compound, system, theory, remark, result
gaseous SiHEt2, name: diethylhydridosilicon, ωB97X-D3(BJ), -, zero-point energy 3.805 eV
SiH4 on 1 ML H-capped Si(110) (one H atop each top Si), "undissociated, 0.80 molecules/nm²", RPA@PBEsol//r2SCAN+rVV10, not checked against measurements, adsorption energy (negative if bound) -0.11 eV